| formula | space group | method | mean atomic volume [Å^3/atom] |
|---|---|---|---|
| LaRh3Sn2 | P6/mmm | r²SCAN | 20.1 |
| Cu3LaPt2 | Cmmm | r²SCAN | 16.5 |
| Cl6NpTlV | P-31c | r2SCAN+U+rVV10 | 30.1 |
| Fe3NiY2 | R-3m | r²SCAN | 16.4 |
| AcLa2S3 | Immm | r2SCAN+rVV10 | 26.2 |
| CaIn2Te4 | I-4 | r2SCAN+rVV10 | 36.3 |
| NbRh6Zr | P63/mmc | r²SCAN | 14.8 |
| NiO7P2Zn | P-1 | r2SCAN+U | 10.6 |
| Al2RhTi6 | P-62m | r²SCAN | 16.7 |
| AsRuSb | P21/c | r²SCAN | 19.1 |
| Ba4Cu | I4/m | r²SCAN | 49.4 |
| CZnZr3 | Cmmm | r²SCAN | 18.2 |